Simulation summary

compound & space group & method & E$_f$ [eV per atom] \\
\hline
CuAl$_2$SiTe$_6$ & #10 & r²SCAN+rVV10 & -0.30 \\
Bi$_2$MnSnS$_6$ & #14 & r²SCAN+rVV10 & -0.58 \\